Zr2CS MAX phase
functional: r2SCAN meta-GGA
density of states N(E) averaged over approximately E_F ± 0.2 eV: 0.198 states/eV per atom

ordered Zr0.5Ti0.5Si2 in F222, under biaxial strain of -0.8% in the (010) plane
functional: optB86b-vdW
density of states N(E) averaged over approximately E_F ± 0.2 eV: 0.355 states/eV per atom
total energy per atom referenced to zero strain: 2.687 meV per atom
half-trace of the in-plane stress tensor (compression negative): -3.398 GPa

1T-TaSe2 in P-3m1, at 2 GPa
functional: PBE+D3(BJ)
density of states N(E) averaged over approximately E_F ± 0.2 eV: 0.464 states/eV per atom
average Fermi velocity: 6.015 10⁵ m/s

Zr2V2WRe in C2/m, sheared by +1.5% between the [010] and [100] axes
functional: r2SCAN meta-GGA
density of states N(E) averaged over approximately E_F ± 0.2 eV: 0.754 states/eV per atom

NbZn2 in Fd-3m
functional: r2SCAN meta-GGA
remark: doubtful
density of states N(E) averaged over approximately E_F ± 0.2 eV: 0.347 states/eV per atom

Sr2Hg4CdIn in R-3m, [1-100] axis strained uniaxially by +1.6%
functional: vdW-DF-cx
density of states N(E) averaged over approximately E_F ± 0.2 eV: 0.401 states/eV per atom
total energy per atom referenced to zero strain: 0.831 meV per atom
stress along the uniaxial loading direction (positive for tension): 0.552 GPa

ordered Al0.75In0.25 in I4/mmm
functional: r2SCAN meta-GGA
density of states N(E) averaged over approximately E_F ± 0.2 eV: 0.422 states/eV per atom
average Fermi velocity: 14.85 10⁵ m/s

CoNiZnSn in P4mm, +2.4% biaxial strain in the (001) plane, other dimensions held
functional: DFT (PBEsol)
density of states N(E) averaged over approximately E_F ± 0.2 eV: 0.612 states/eV per atom
spin polarization near E_F: 7.01 %
largest single-site spin moment (m_max): 0.731 μ_B